When Sc₂Se₂SnTe₂ (#5) (C2 site ordering) is calculated with SevenNet-0+D3(BJ) (machine-learned potential), the highest zone-centre vibration of the computed cell is 211.8 cm⁻¹ and the energy relative to the Imm2 order is -19.55 meV/atom.

We ran PET-OMat-S (machine-learned potential) on Li2PbSnS2Se2 (P-42m) (P2 order with 67% unlike pairs) and found that its highest zone-centre vibration of the computed cell is 365.5 cm⁻¹ and its energy relative to the C2 order is 8.689 meV/atom.

We ran SevenNet-l3i5 (machine-learned potential) on Al₃Np (#221) and found that its highest zone-centre vibration of the computed cell is 213.0 cm⁻¹.

When LiAg2Cl3 (Cmcm) is calculated with MACE-MPA-0+D3(BJ) (machine-learned potential), the highest zone-centre vibration of the computed cell is 304.8 cm⁻¹ and the energy relative to the I4/mmm order is -10.93 meV/atom.